Simulation summary

Calculations on Li1 Mg7 (P6̄m2) with PBEsol (remark: without LO-TO splitting) yield a top zone-centre optical mode of 286 cm^-1.